According to r2SCAN+rVV10, La2PdAgSb4 [P-4m2] has a B_0 of 71 GPa.
At the r2SCAN level, InMg2Sc [Cmcm] shows a B_0 of 56 GPa.
At the r2SCAN level, InMg2Sn2 [P4/mbm] shows a B_0 of 46 GPa.
According to r2SCAN+rVV10, C7H7BrN2O [P21] has a B_0 of 14 GPa.
According to r2SCAN+rVV10, C7H10FN3O3S [P-1] has a B_0 of 15 GPa.
At the r2SCAN+U level, KMnF3 [I4/mcm] shows a B_0 of 65 GPa. In experiments on KMnF3 (perovskite, Pm-3m), the bulk modulus is 63.22 GPa (single crystal, 298 K, isothermal, ultrasonic pulse).
At the r2SCAN+rVV10 level, C13H11Cl2NO2S [P-1] shows a B_0 of 12 GPa.
According to r2SCAN, Ru3Si2V3 [R3m] has a B_0 of 255 GPa.
At the r2SCAN level, Er2MgGe2 [P4/mbm] shows a B_0 of 82 GPa.
According to r2SCAN, Ni5PtSn2 [I4/mmm] has a B_0 of 193 GPa.
According to r2SCAN+rVV10, Bi2SbSc4Se [P2/m] has a B_0 of 72 GPa.
At the r2SCAN level, MnNi5 [Cmmm] shows a B_0 of 197 GPa.
At the r2SCAN level, Pt4CuZn5 [P4/mmm] shows a B_0 of 180 GPa.
At the r2SCAN level, SrCoIrAs2 [I-4m2] shows a B_0 of 77 GPa.
According to r2SCAN, Se8Ti5 [C2/m] has a B_0 of 60 GPa.
At the r2SCAN level, CaHf4N6 [Cmcm] shows a B_0 of 196 GPa.